DFT results

When an isolated neutral Br–Tl atom pair (head-on approach along the lowest potential curve found, at the stated c.m. energy) is calculated with scalar-relativistic PBE0 (remark: not checked against measurements), the r_min at 300 eV is 0.957 Å, the r_min at 1000 eV is 0.710 Å and the r_min at 3000 eV is 0.517 Å.

We ran LDA on polar orthorhombic (Pca21) ZrO2 with Mg on 3.12% of the cation sites and compensating vacancies on 1.56% of the O sites ((001) film at +3% biaxial strain, one quasi-random Zr31MgO63 cell, uniform polarization reversal with oxygen crossing the cation planes, through Pbcm) (remark: not checked against measurements) and found that its ΔE_sw (switching barrier) is 124.6 meV per formula unit, its E_reversed − E_initial (dopants fixed in place) is 0.0 meV per formula unit and its P_sp (half the switching charge along c) is 68.6 μC/cm2.

When H2O on Pt(111) bearing a (2×2) quarter layer of O at fcc sites (intact molecule, surface coverage 0.94 nm^-2) is calculated with r²SCAN+rVV10 (remark: not checked against measurements), the binding energy to the surface (negative if bound) is -0.62 eV.

We ran LAK + Landauer transport on the Σ13 (31-40)[0001] symmetric tilt grain boundary in hcp Hf (remark: the same calculation in r2SCAN missed its lab check; may depend on the cell's size) and found that its AR is 5.55 fΩ m², its mean probability of electron backscattering at the interface is 73.8 % and its Landauer conductance divided by cross-sectional area is 0.1330 ×10¹⁵ S/m².

We ran transition-state theory on HSE06-D3(BJ)//r²SCAN+rVV10 on the reaction [C2H4S2]H* + MoCl5 → [C2H4S2]MoCl4* + HCl at a full inhibitor layer of 1,2-ethanedithiol (bound by ethanedithiol + NH2* → C2H5S2* + NH3; 3.4 per nm²), less one molecule per cell, on amorphous Si3N4 with 4.3 NH2 and 4.3 NH per 100 Å² of surface (A = 1.16 nm², P = 10 Pa) (remark: not checked against measurements; its edge-sharing tetrahedra may be unusually reactive; one patch of a glass that a learned potential made; the reference layer relaxed to a lower form; the slab has a lower form; with estimated vibrations) and found that its activation energy of the reaction from the adsorbed state, from the local Arrhenius slope at 400 °C is 0.84 eV, its common logarithm of the forward reaction rate coefficient (per second, from the adsorbed state) at 400 °C is 6.9, its log10(k_rev/s⁻¹) at 400 °C is 8.9 and its decadic logarithm of the reaction probability per incident molecule at 400 °C is -0.6.

We ran HSE06 on free-standing 2H-phase WS2 monolayer with one S atom replaced by N2 (remark: the same atoms are lower as another defect; not checked against measurements) and found that its formation energy for q = 0, chemical potentials from N2 gas and α-S is 3.87 eV.

When the abstraction AlCl3(g) + CH3(g) → AlCl2(g) + CH3Cl(g) is calculated with ωB97X-D3(BJ), the ΔS‡(298 K, 1 bar) relative to separated reactants on the doublet surface is -118.9 J/(mol K) and the ZPE contribution to ΔH‡ relative to the separated reactants on the doublet surface is 13.1 kJ/mol.

We ran HSE06 on an O vacancy near the interface of amorphous HfO2 on amorphous InGa3Zn2O8 (6.3 Å into the amorphous InGa3Zn2O8 from interface 1, total charge +2, reaction: H in the O vacancy + H on a nearby anion → the vacancy + H2) (remark: one path at one site in one model; the H2 is bound to the site; a doubtful saddle; an unconfirmed saddle; not checked against measurements) and found that its forward barrier height is 1.24 eV.

We ran r2SCAN on vacancy-trapped boron in tungsten [Im-3m] (B at a site neighboring 5 W) (remark: rough, from a coarse k-mesh) and found that its V_rel is -4.6 Å3.

When MoO* → Mo* + O* on C-precovered Mo(110) (7.1 C/nm²) (simulation cell of 1.12 nm² in the surface plane) is calculated with harmonic transition-state theory on rev-vdW-DF2 (remark: this method missed its lab check on clean surfaces' barriers; the surface itself rearranges; the layer rearranges into a lower form than its reference; the layer has a lower arrangement that the search missed; the layer rearranges into a higher form than its reference, and a lower one may exist; the search may have missed a lower arrangement of the layer; may include a further rebuilding of the surface; only an estimate, as no saddle converged), the log10 of the reverse rate coefficient in s⁻¹ per surface site at 300 °C, for unit coverages of the reacting species is 5.0.

We ran detailed balance with unit sticking on optB88-vdW//rev-vdW-DF2 on TiI4 adsorbed on Al-terminated Al3Ti(110) (remark: the same calculation in rev-vdW-DF2 missed its lab check on binding energies) and found that its log10(k_des/s⁻¹) at 200 °C is -7.4, its log10(k_des/s⁻¹) at 300 °C is -3.1 and its log10(k_des/s⁻¹) at 400 °C is -0.1.

When Gd-doped rocksalt Al0.67Sc0.33N with 4.17% of the cation sites substituted (relaxed lattice parameters and positions (zero stress), one Al30Sc16Gd2N48 SQS, no configurational averaging) is calculated with HSE06 on r²SCAN+rVV10 geometries (remark: not checked against measurements; 4f levels left out), the valence band edge relative to the wurtzite VBM, with levels aligned at the anions is 1.20 eV and the CBM relative to wurtzite CBM (aligned at the anions) is -1.03 eV.

When the etch step (*Ge)(*Si)GeCl2 + HCl(g) → (*Si)GeCl3 + *GeH (HCl breaking the Ge-Ge back bond; once the site has reacted with 1 Cl2) on Si0.5Ge0.5(100)-(2×1), with one Cl on each dimer atom (at the Ge that starts bonded to Cl at 2.18, Cl at 2.27, Si at 2.44 and Ge at 2.52 Å, whose 2.52 Å bond breaks, 1.22 nm² cell) is calculated with r²SCAN+rVV10 (remark: includes the strain of a crowded layer; its k-points omit Γ, so the gap may be too wide; one random arrangement of the alloy), the energy of the highest occupied state of the initial slab, referenced to vacuum is -6.28 eV and the energy of the lowest unoccupied state of the initial slab, referenced to vacuum is -4.86 eV.

When the etch step (*O)3Si(OH) + H2O(g) + H2O(g) → (*O)2Si(OH)2 + *OH + H2O(g) (H2O breaking the Si-O back bond, with a second H2O as the proton's relay) on α-cristobalite SiO2(101) with 4.9 single Si-OH groups per nm² (lateral cell area of 1.63 nm²) is calculated with RPBE//r²SCAN+rVV10 (remark: r2SCAN+rVV10 missed its lab check on barriers; a better way to the gas may need less; a higher saddle may lie on the way), the E_a,overall (largest rise from any state to a later one, incl. desorption) is 1.89 eV.

We ran scalar-relativistic PBE0 on an isolated neutral Sc–Hf atom pair (lowest-energy state found, with respect to the isolated atoms) (remark: not checked against measurements) and found that its interatomic potential at 0.7 Å is 611.3 eV, its interatomic potential at 0.8 Å is 360.9 eV and its interatomic potential at 0.9 Å is 217.9 eV.

We ran RPBE//r²SCAN+rVV10 on the reaction GeH3CH3(g) → GeH2CH3* + H* (dissociative adsorption) at the two atoms of one dimer (bare Si and bare Si) on otherwise H-covered Si(001) with a (2×1) reconstruction (2.36 nm² slab cell) (remark: r2SCAN+rVV10 missed its lab check on barriers) and found that its energy barrier measured from the adsorbed state is 0.34 eV, its transition state energy with respect to the isolated reactants is 0.31 eV and its reverse barrier height E_b,rev is 2.15 eV.

When N on O's site in amorphous In-Ga-Zn oxide (In:Ga:Zn = 2:3:1) (at an O site originally bonded to Ga at 1.87 Å, Ga at 2.04 Å, In at 2.26 Å, In at 2.41 Å) is calculated with r2SCAN (remark: a learned potential made the glass; not checked against measurements, and a related check on crystals missed; a single hole may be bound too weakly; one site in one model; may include the glass's own relaxation), the E_c − ε(+/0) is 1.20 eV, the E_c − ε(0/−) is 0.92 eV, the ε(+/0) − E_v is 0.36 eV and the ε(0/−) − E_v is 0.64 eV.

When Ga replacing Mo (Ga_Mo) in 2H-molybdenum disulphide [P63/mmc] is calculated with DD-RSH-CAM, the nearest-neighbour Ga–S distance, charge state 0 is 2.44 Å, the off-center displacement of Ga (charge state 0) is 0.04 Å, the nearest-neighbour Ga–S distance, charge state -1 is 2.43 Å, the off-center displacement of Ga (charge state -1) is 0.04 Å, the nearest-neighbour Ga–S distance, charge state -2 is 2.40 Å and the off-center displacement of Ga (charge state -2) is 0.04 Å.

When monoclinic (P21/c) Hf0.5Zr0.5O2 with Al on 6.25% of the cation sites and compensating vacancies on 1.56% of the O sites (clamped to the polar phase's (001) plane at -1% biaxial strain, in its own lowest orientation, one quasi-random Hf15Zr15Al2O63 cell) is calculated with HSE06 on r²SCAN+rVV10 geometries (remark: not checked against measurements), the calculated energy band gap (counting any defect levels) is 5.41 eV.

When the first transition state in the aqueous cleavage of the Si-O bond of Si(OSiH3)F2-OSiH3 (a cluster model of SiO2) by H3PO4 (3 further explicit waters, etchant at 1 mol/L, associative path; at this point: Si-O forms) is calculated with ωB97M-V/SMD//B3LYP-D4, the Wiberg bond index (WBI) for the Si-O bond to the departing group is 0.75, the net atomic charge of the silicon centre from intrinsic atomic orbitals is 2.00 e, the charge of the departing O atom in the intrinsic atomic orbital basis is -1.01 e and the bond order (Wiberg) of the nascent Si–O bond is 0.21.

We ran LAK + Boltzmann transport with a constant relaxation time on Mg3Au [P63/mmc] (r2SCAN structure) (remark: the same calculation in r2SCAN missed its lab check on Hall coefficients for a constant mean free path) and found that its ordinary Hall coefficient R_0 at 295 K in a weak field parallel to a (negative for electron-like carriers) is 2.52 ×10⁻¹⁰ m³/C, its ordinary weak-field Hall coefficient at 295 K with the field along the c axis (negative for electron-like carriers) is 2.07 ×10⁻¹⁰ m³/C and its ordinary ⟨R_H⟩ (295 K, B → 0, orientation average) is 2.37 ×10⁻¹⁰ m³/C.

We ran LAK on r²SCAN geometries on an O atom (bonded to 3 In and 1 Zn; 3.91 Å from the defect) at an O vacancy (charge +2; the missing O was bonded to 1 In and 3 Zn; nearest metals Zn at 2.3 Å, Zn at 2.3 Å, Zn at 2.5 Å, In at 2.5 Å and Zn at 3.0 Å) in amorphous In-Zn oxide (In:Zn = 1:1) (remark: such values missed their lab check; a learned potential made the glass) and found that its nuclear quadrupole coupling constant C_Q of ¹⁷O is 1.59 MHz.

When N at an interstitial site (N_i) in monoclinic gallium(III) oxide (total spin moment of 0 μB in the +3 charge state and 1 μB in the +2 charge state, with a metastable structure in the +3 charge state) is calculated with r²SCAN + one-dimensional multiphonon theory with HSE06 coupling (remark: the same atoms are lower as another defect; from an extrapolated curve; other routes probably dominate; depends on where the coupling is taken; such values missed their lab check badly, and real capture can be far faster), the electron capture cross section by direct multiphonon emission at 300 K for the defect in charge state +3 is 2e-16 cm².

We ran PBE0-D3(BJ)//ωB97X-D3(BJ) on electron attachment to an isolated AlH2(OH) molecule with dissociation into neutral AlH2 and the OH⁻ anion (remark: not checked against measurements) and found that its thermochemical threshold at 0 K is 3.72 eV.

We ran r²SCAN+rVV10 on one Cr atom on substrate-free graphene with a hexagonal six-atom vacancy whose 6 undercoordinated edge atoms are exchanged for N (at the site where it adsorbs) and found that its Bader charge of Cr is 1.38 e and its distance of closest approach between Cr and N atoms is 2.05 Å.

We ran HSE06 (partly with r²SCAN force constants) + T-matrix and Boltzmann transport on Ge replacing Al (Ge_Al) in aluminum nitride (charge state -1, free-carrier scattering neglected, defect concentration 1 × 10²⁰ cm⁻³, directionally averaged) (remark: the same calculation in r2SCAN missed its lab check on dopants that give free carriers; the defect's scattering is probably a little low) and found that its phonon thermal conductivity at 300 K with defect-induced force-constant changes but no mass difference is 128 W/(m K).

We ran r2SCAN on an O atom (bonded to 3 In; to 3 In and 1 Zn without the defect; 3.93 Å from the defect) at an O vacancy holding one H (charge +1; as H on metal; the missing O was bonded to 4 In; nearest metals In at 1.9 Å, In at 2.2 Å, In at 2.5 Å, Zn at 2.9 Å and In at 2.9 Å) in In-Zn-O in the amorphous phase (In:Zn at. ratio 1:2) (remark: not checked against measurements; a learned potential made the glass; without the cell's charged background, about 0.2 eV higher per unit of positive charge; with the core hole its sign may differ) and found that its O 1s binding energy shift in the initial-state approximation, relative to the O mean in the pristine film is -0.16 eV and its defect-induced initial-state shift in the O 1s binding energy of the same atom is -0.27 eV.

When gaseous CrO2HEt⁻ (doublet, rearranged, anion of: ethylhydridodioxochromium) is calculated with ωB97X-D3(BJ), the minimum interatomic separation between Cr and O is 1.592 Å, the minimum interatomic separation between Cr and H is 1.607 Å and the minimum interatomic separation between Cr and C is 2.021 Å.

When C replacing O (C_O) in trigonal LN is calculated with r²SCAN with HSE06 band edges (remark: a further charge may be stable), the highest stable charge state is 4 e and the lowest stable charge state q is -2 e.

When an O atom (bonded to 3 In and 1 Zn; 3.68 Å from the defect) at an O vacancy holding one H (charge +1; as H on metal; the missing O was bonded to 1 In and 3 Zn; nearest metals Zn at 2.0 Å, Zn at 2.1 Å, Zn at 2.4 Å, In at 2.5 Å and In at 3.0 Å) in a-InGaZnO (In:Ga:Zn = 3:1:1) is calculated with r2SCAN (remark: not checked against measurements; a learned potential made the glass; without the cell's charged background, about 0.2 eV higher per unit of positive charge; with the core hole its sign may differ), the O 1s binding energy shift in the initial-state approximation, relative to the O mean in the pristine film is 0.03 eV and the defect-induced initial-state shift in the O 1s binding energy of the same atom is 0.10 eV.

We ran r²SCAN+rVV10 on wurtzite-structure GaN containing 2.08 at.% lithium and 4.17 at.% titanium relative to total cations (relaxed lattice parameters and positions (zero stress), one Ga45Ti2LiN48 SQS, no configurational averaging) and found that its ECN of N is 4.0 and its average first-shell bond length of N is 1.945 Å.

We ran transition-state theory on HSE06-D3(BJ)//r²SCAN+rVV10 on the reaction O-H* + AlMe2(OiPr) → O-AlMe2* + iPrOH (AlMe2(OiPr) = isopropoxodimethylaluminium) at a full inhibitor layer of aniline (bound by aniline + OH* → C6H6N* + H2O; 4.5 per nm²), less one molecule per cell, on a-Al2O3 with an OH site density of 7.2 sites/nm² (A = 1.11 nm², P = 10 Pa) (remark: not checked against measurements; an unconfirmed saddle; one patch of a glass that a learned potential made; the slab has a lower form; with estimated vibrations) and found that its common logarithm of the forward reaction rate coefficient (per second, from the adsorbed state) at 250 °C is 4.6.